Calculated properties

Formula & Space group & Theory & Computed E$_{gap}$ [eV] \\
\hline
C$_{17}$H$_{13}$F$_3$O$_2$S & P$\bar{1}$, triclinic & HSE06 & 3.5 \\
Cs2 Np2 Se6 V1 & C2/m, monoclinic & r2SCAN+rVV10 & 0.4 \\
Ag5 S7 Si2 & Cc, monoclinic & HSE06 & 0.0 \\
Ag3 Ca4 Cu1 & Pmm2, orthorhombic & r2SCAN & 0.0 \\
Pb3 Sn1 Te4 & Pm$\bar{3}$m, cubic & GW (G0W0 from HSE06) & 0.5 \\
Al1 La1 Sc2 & P4/mmm, tetragonal & r2SCAN & 0.0 \\
Cl6 Li1 Rb2 V1 & C2/m, monoclinic & HSE06 & 3.1 \\
C$_{12}$H$_{10}$CoN$_2$O$_6$ & C2/c, monoclinic & HSE06 & 3.3 \\
K2ZrTiO5 & Cmc21 & r2SCAN & 4.0 \\
Ge3 Ir1 Mn2 Sc3 & Amm2, orthorhombic & r2SCAN & 0.0 \\
Ga2 S2 Se1 & Imm2, orthorhombic & HSE06 & 1.7 \\
Ag2 Ba1 In2 & Pnma, orthorhombic & r2SCAN & 0.0 \\